Computed values

crystal; functional; remark; result; observed
AlAs–In0.8125Al0.0625Ga0.125P heterointerface, coherently strained to (001)-oriented GaAs; HSE06+SOC; -; "electron barrier from the first layer into the second -0.179 eV; hole barrier from the first layer into the second -0.139 eV; calculated first layer's gap 1.97 eV; calculated second layer's gap 1.65 eV"; -
BaxPb1−xHfO3 (x = 0.5)–PbSnO3 heterointerface, coherently strained to (001)-oriented Ba0.5Pb0.5HfO3; a dielectric-dependent hybrid+SOC; this method failed a lab check: barrier for electrons; electron barrier from the first layer into the second -1.51 eV; -
AlAs–GaAs heterointerface, coherently strained to (110)-oriented GaAs0.5P0.5; HSE06+SOC; -; "electron barrier from the first layer into the second 0.319 eV; hole barrier from the first layer into the second -0.581 eV; calculated first layer's gap 1.70 eV; calculated second layer's gap 1.43 eV"; the interface of GaAs with AlAs: conduction band offset 0.29 eV (AlAs's edge is the higher, 300 K), valence band offset 0.5 eV (GaAs's edge is the higher)
GaSb–In0.1875Al0.8125As0.125Sb0.875 heterointerface, coherently strained to (001)-oriented GaSb; HSE06+SOC; -; "electron barrier from the first layer into the second 0.441 eV; hole barrier from the first layer into the second 0.379 eV; calculated first layer's gap 0.589 eV; calculated second layer's gap 1.41 eV"; -
Al0.3125Ga0.6875P0.8125Sb0.1875/AlAs0.5P0.5 on GaP(001); HSE06+SOC; -; "electron barrier from the first layer into the second -0.309 eV; hole barrier from the first layer into the second 0.705 eV; calculated first layer's gap 1.46 eV; calculated second layer's gap 1.85 eV"; -
In0.375Ga0.625N/GaN on ZnO(0001); HSE06+SOC; -; "electron barrier from the first layer into the second 0.864 eV; calculated first layer's gap 1.87 eV; calculated second layer's gap 3.04 eV"; -
In0.5Ga0.5As0.3125P0.6875–In0.125Al0.0625Ga0.8125As heterointerface, coherently strained to (001)-oriented GaAs; HSE06+SOC; -; "electron barrier from the first layer into the second -0.0940 eV; hole barrier from the first layer into the second -0.254 eV; calculated first layer's gap 1.54 eV; calculated second layer's gap 1.19 eV"; -
In0.3125Ga0.6875As0.9375P0.0625–InxAl1−xP (x = 0.25) heterointerface, coherently strained to (001)-oriented In0.25Al0.75P; HSE06+SOC; -; "electron barrier from the first layer into the second 0.151 eV; hole barrier from the first layer into the second 1.06 eV; calculated first layer's gap 0.987 eV; calculated second layer's gap 2.20 eV"; -
HgxZn1−xS (x = 0.375)–CdxMg1−xS (x = 0.4375) heterointerface, coherently strained to (001)-oriented GaAs; HSE06+SOC; -; "electron barrier from the first layer into the second 0.684 eV; hole barrier from the first layer into the second 0.741 eV; calculated first layer's gap 1.83 eV; calculated second layer's gap 3.26 eV"; -
LaAlxSc1−xO3 (x = 0.75)–AgTaxSb1−xO3 (x = 0.5) heterointerface, coherently strained to (001)-oriented LaAl0.75Sc0.25O3; a dielectric-dependent hybrid+SOC; this method failed a lab check: barrier for electrons; electron barrier from the first layer into the second -1.68 eV; -
In0.25Al0.25Ga0.5As0.3125P0.6875–AlxGa1−xP (x = 0.25) heterointerface, coherently strained to (001)-oriented GaAs0.5P0.5; HSE06+SOC; -; "electron barrier from the first layer into the second -0.143 eV; hole barrier from the first layer into the second 0.191 eV; calculated first layer's gap 1.96 eV; calculated second layer's gap 2.01 eV"; -
MgS/Zn0.5625Cd0.4375S on ZnSe(001); HSE06+SOC; -; "electron barrier from the first layer into the second -0.946 eV; hole barrier from the first layer into the second -0.992 eV; calculated first layer's gap 4.54 eV; calculated second layer's gap 2.60 eV"; -
Si1−xGex (x = 0.46875)–Si1−xGex (x = 0.875) heterointerface, coherently strained to (001)-oriented Ge; HSE06+SOC; -; "electron barrier from the first layer into the second 0.390 eV; hole barrier from the first layer into the second -0.224 eV; calculated first layer's gap 0.646 eV; calculated second layer's gap 0.811 eV"; -
Si1−xSnx (x = 0.03125)–Si1−xGex (x = 0.96875) heterointerface, coherently strained to (001)-oriented Si0.5Ge0.5; HSE06+SOC; -; "electron barrier from the first layer into the second 0.612 eV; hole barrier from the first layer into the second -0.717 eV; calculated first layer's gap 0.824 eV; calculated second layer's gap 0.719 eV"; -
GaAs1−xSbx (x = 0.125)–ZnxCd1−xS (x = 0.4375) heterointerface, coherently strained to (110)-oriented GaAs; HSE06+SOC; this method failed a lab check: barrier for electrons; electron barrier from the first layer into the second -0.310 eV; -
AlxGa1−xN (x = 0.875)–AlxGa1−xN (x = 0.625) heterointerface, coherently strained to (0001)-oriented GaN; HSE06+SOC; -; "electron barrier from the first layer into the second -0.364 eV; calculated first layer's gap 4.80 eV; calculated second layer's gap 4.31 eV"; -
SrxCa1−xTiO3 (x = 0.5)–NaNbO3 heterointerface, coherently strained to (001)-oriented AgNbO3; a dielectric-dependent hybrid+SOC; this method failed a lab check: barrier for electrons; electron barrier from the first layer into the second -0.474 eV; -
InxGa1−xAs (x = 0.0625)–Al0.6875Ga0.3125As0.75Sb0.25 heterointerface, coherently strained to (001)-oriented GaAs; HSE06+SOC; -; "electron barrier from the first layer into the second 0.277 eV; hole barrier from the first layer into the second -0.0407 eV; calculated first layer's gap 1.19 eV; calculated second layer's gap 1.43 eV"; -
ZnxCd1−xSe (x = 0.375)–ZnxCd1−xTe (x = 0.375) heterointerface, coherently strained to (001)-oriented GaSb; HSE06+SOC; -; "electron barrier from the first layer into the second 0.734 eV; hole barrier from the first layer into the second -0.806 eV; calculated first layer's gap 1.49 eV; calculated second layer's gap 1.41 eV"; -
Al0.875Ga0.125P0.0625Sb0.9375–In0.25Al0.75As0.375Sb0.625 heterointerface, coherently strained to (001)-oriented InAs; HSE06+SOC; -; "electron barrier from the first layer into the second -0.0825 eV; hole barrier from the first layer into the second 0.107 eV; calculated first layer's gap 1.41 eV; calculated second layer's gap 1.44 eV"; -
GaAs1−xPx (x = 0.25)–Al0.25Ga0.75As0.25P0.75 heterointerface, coherently strained to (001)-oriented GaAs; HSE06+SOC; -; "electron barrier from the first layer into the second -0.0540 eV; hole barrier from the first layer into the second 0.283 eV; calculated first layer's gap 1.51 eV; calculated second layer's gap 1.74 eV"; -
InxGa1−xAs (x = 0.9375)–In0.8125Al0.1875As0.3125P0.6875 heterointerface, coherently strained to (001)-oriented InP; HSE06+SOC; -; "electron barrier from the first layer into the second 0.568 eV; hole barrier from the first layer into the second 0.499 eV; calculated first layer's gap 0.346 eV; calculated second layer's gap 1.41 eV"; -
In0.625Al0.1875Ga0.1875As–In0.6875Al0.125Ga0.1875As0.3125P0.6875 heterointerface, coherently strained to (001)-oriented InP; HSE06+SOC; -; "electron barrier from the first layer into the second 0.216 eV; hole barrier from the first layer into the second 0.210 eV; calculated first layer's gap 0.856 eV; calculated second layer's gap 1.28 eV"; -
Hg0.125Zn0.875Se0.9375Te0.0625/Ge on GaAs(110); HSE06+SOC; this method failed a lab check: barrier for electrons; electron barrier from the first layer into the second 0.0848 eV; -
β-Al0.5In0.5GaO3/β-Ga2O3 on β-Al0.5In0.5GaO3(001); a dielectric-dependent hybrid+SOC; -; "electron barrier from the first layer into the second -0.0885 eV; calculated first layer's gap 4.66 eV; calculated second layer's gap 4.70 eV"; -
Ba0.5Sr0.5Hf0.5Sn0.5O3–PbZrxHf1−xO3 (x = 0.5) heterointerface, coherently strained to (001)-oriented LaInO3; a dielectric-dependent hybrid+SOC; this method failed a lab check: barrier for electrons; electron barrier from the first layer into the second -1.81 eV; -
BaZrxHf1−xO3 (x = 0.25)–La0.5Bi0.5Ga0.25Lu0.75O3 heterointerface, coherently strained to (001)-oriented BaZr0.25Hf0.75O3; a dielectric-dependent hybrid+SOC; this method failed a lab check: barrier for electrons; electron barrier from the first layer into the second -0.514 eV; -
InxGa1−xAs (x = 0.875)–In0.4375Ga0.5625As0.3125Sb0.6875 heterointerface, coherently strained to (001)-oriented In0.875Ga0.125As; HSE06+SOC; -; "electron barrier from the first layer into the second 0.530 eV; hole barrier from the first layer into the second -0.583 eV; calculated first layer's gap 0.341 eV; calculated second layer's gap 0.287 eV"; -
SrTiO3–BaxCa1−xTiO3 (x = 0.5) heterointerface, coherently strained to (001)-oriented Ba0.5Ca0.5TiO3; a dielectric-dependent hybrid+SOC; this method failed a lab check: barrier for electrons; electron barrier from the first layer into the second -0.102 eV; -
Si0.46875Ge0.40625Sn0.125–Si1−xGex (x = 0.53125) heterointerface, coherently strained to (001)-oriented Ge; HSE06+SOC; -; "electron barrier from the first layer into the second -0.180 eV; hole barrier from the first layer into the second 0.0707 eV; calculated first layer's gap 0.790 eV; calculated second layer's gap 0.681 eV"; -
ZnxCd1−xSe (x = 0.6875)–Zn0.5625Mg0.4375S0.1875Se0.8125 heterointerface, coherently strained to (001)-oriented Zn0.875Cd0.125Se; HSE06+SOC; -; "electron barrier from the first layer into the second 0.485 eV; hole barrier from the first layer into the second 0.503 eV; calculated first layer's gap 1.90 eV; calculated second layer's gap 2.89 eV"; -
AlAs1−xPx (x = 0.8125)–AlP heterointerface, coherently strained to (001)-oriented Al0.75Ga0.25P; HSE06+SOC; -; "electron barrier from the first layer into the second -0.00465 eV; hole barrier from the first layer into the second 0.175 eV; calculated first layer's gap 2.07 eV; calculated second layer's gap 2.24 eV"; -